DFT results

According to one-shot HSE06 on r²SCAN+rVV10 orbitals and geometries, a free-standing slab model of the anatase (I41/amd) TiO2 (100) surface containing 8 cation layers (2×1 surface unit cell, area 72 Å², H2O adsorbed on both sides, 2 on each) (remark: not checked against measurements; these methods wrongly put other TiO2 phases below rutile) has a total energy referenced to the bulk P42/mnm rutile phase and isolated H2O molecules (T = 0 K) of 1.9 meV per cation and a bulk energy of the corresponding polymorph with respect to rutile (P42/mnm) of -90.5 meV per cation.